Formula  Symmetry  Case  expt.  Functional  Remark  Calculated energy band gap [eV]
TlCdInI₂Br₄  C2, No. 5  -  -  LDA  -  1.6
Hf2V2CN2  Imm2  -  -  PBEsol+DMFT  -  0.0
ordered Mg₀.₇₅Cd₀.₂₅O  P4/nmm, No. 129  -  -  PBEsol  -  1.3
FeIr5  Cmmm  +2.4% uniaxial strain along [100]  -  HSE06  -  0.0
AlB₅N₆  P3m1, No. 156  -  -  DD-RSH-CAM  -  5.6
MoIr₂Cu  P4/mmm, No. 123  -  -  HSE06  -  0.0
ordered In₀.₅Al₀.₅P₀.₂₅Sb₀.₂₅As₀.₅  Pm, No. 6  -  -  PBEsol  -  0.6
ZrFeRhGa  F-43m  +0.75% biaxial strain in the (001) plane  -  HSEsol  doubtful  0.7
MgGaTlSe2Te2  C2  +4.5% shear strain between [001] and [010]  -  r²SCANh  -  1.3
Ga6AlBi7  R3m  on the lattice of Ga6AlSb7  -  r²SCAN+D4  -  0.0
ZrSn₃S₈  R-3m, No. 166  lattice parameters set to ZrSn₃Se₈ values  -  sX-LDA  -  1.0
rock-salt SrO  Fm-3m  +2.4% biaxial strain in the (110) plane  unstrained SrO (Fm-3m): band gap = 5.8 eV  HSE12s  -  4.9
CaTl₂SiSe₄  I-42m, No. 121  -  -  WC  -  0.9
Sr₂PdAgP₂  P-6m2, No. 187  -  -  SCAN  -  0.0
rock-salt barium oxide  -  +1.2% equibiaxial strain in (001)  unstrained BaO (rocksalt, Fm-3m): band gap = 4.0 eV  LDA  -  1.7
V2TiWS8  Pmm2  -  -  vdW-DF2  -  0.0